DFT results

Calculations on an In atom (bonded to 7 O; 2.75 Å from the defect) at interstitial H (charge +1; as a hydroxyl; nearest metals Zn at 2.2 Å, Zn at 2.4 Å, Zn at 2.7 Å, In at 2.7 Å and In at 2.9 Å) in amorphous InGaZnO<sub>4</sub> with r2SCAN meta-GGA (remark: not checked against measurements; a learned potential made the glass; without the cell's charged background, about 0.2 eV higher per unit of positive charge; with the core hole its sign may differ) yield an initial-state In 1s binding-energy shift (relative to its element's mean in the defect-free film) of 0.16 eV and an initial-state In 1s binding-energy shift (relative to the same atom without the defect) of 0.14 eV.